Computed values

When monoclinic La2Sc4As2S (#8) (under biaxial strain of -2.4% in the (001) plane) is calculated with r2SCAN meta-GGA, the atomic volume is 24 Å³ per atom. When LiVPO (Pmma) is calculated with DFT (PBEsol), the electronic density of states near the Fermi level (within about 0.4 eV) is 0.614 states/eV per atom. We ran DFT (PBEsol) on tetragonal LaCoPtSi2 (#129) and found that its lowest Γ-point phonon frequency excluding acoustic modes (imaginary reported as negative) is 84.69 cm⁻¹. When Co3Ru7 (C2/m) is calculated with DFT (PBEsol), the ⟨d⟩ from the Ru site to its 12 NNs is 2.599 Å. When hexagonal CeNi3B2 (#191) is calculated with DFT (PBEsol), the electronic density of states near the Fermi level (within about 0.2 eV) is 1.382 states/eV per atom. We ran DFT (PBEsol) on rhombohedral GdYP2 (#166) (under biaxial strain of +2.4% in the (0001) plane, other dimensions fixed) and found that its mean distance to the closest neighbouring atom is 2.857 Å, its shortest P nearest-neighbour distance is 2.854 Å and its longest P bond length in the first coordination shell is 2.865 Å. When tetragonal BaIrSn (#129) is calculated with PET-MAD-S 1.6 (machine-learned potential), the lowest Γ-point phonon frequency excluding acoustic modes (imaginary reported as negative) is 62.60 cm⁻¹. When tetragonal TiCu4 (#87) (under biaxial strain of +1.5% in the (001) plane) is calculated with PET-OMat-S (machine-learned potential), the atomic volume is 13 Å³ per atom. When tetragonal ordered ZnGe0.5Si0.5As2 (#121) is calculated with r2SCAN meta-GGA, the ΔHf is -0.2 eV per atom. When triclinic C18H14O2Se2 (#2) (under biaxial strain of +3% in the (001) plane) is calculated with r²SCAN+D4, the atomic volume is 11 Å³ per atom. When Ta3NbRu4 (I4/mmm) (+1.6% uniaxial strain along [110]) is calculated with r2SCAN meta-GGA, the cell length a is 4.338 Å, the lattice constant c is 13.58 Å, the ρ_calc is 13.52 g/cm³, the mean distance to the closest neighbouring atom is 2.718 Å, the shortest Ta nearest-neighbour distance is 2.681 Å and the longest Ta bond length in the first coordination shell is 3.391 Å. When tetragonal TiNi2Pt (#123) (under biaxial strain of +1.5% in the (001) plane) is calculated with N12 (remark: doubtful: the average over energy may be far from the value at the Fermi level itself, and can even change the other way), the electronic density of states near the Fermi level (within about 0.2 eV) is 0.645 states/eV per atom. When monoclinic Pb2Sn2HgS5 (#8) (under biaxial strain of +0.5% in the (001) plane) is calculated with r2SCAN meta-GGA (remark: doubtful), the orientationally averaged effective hole mass (harmonic average) is 0.340 m_0. When rhombohedral ordered Mg0.25Cd0.25Zn0.5S (#160) (under biaxial strain of -0.75% in the (0001) plane) is calculated with DFT-LDA, the conduction-band effective mass is 0.17 m_0. When Ta3Cr5 (Cmmm) (-1.5% uniaxial strain along [010]) is calculated with DFT (PBEsol), the electronic density of states near the Fermi level (within about 0.2 eV) is 0.681 states/eV per atom, the strain energy Es is 1.887 meV/atom and the stress along the uniaxial loading direction (positive for tension) is -2.991 GPa. When rhombohedral Sc6TeO12 (#148) (at 12 gigapascals) is calculated with GW (G0W0@PBE), the lowest photon energy hν with α ≥ 10 μm⁻¹ is 6.884 eV, the reflectivity at 589 nm is 10.87 %, the refractive index at a wavelength of 589 nm is 1.984, the optical extinction coefficient at a wavelength of 589 nm is 0.000, the refractive index at a wavelength of 193 nm is 2.472 and the optical extinction coefficient at a wavelength of 193 nm is 0.097.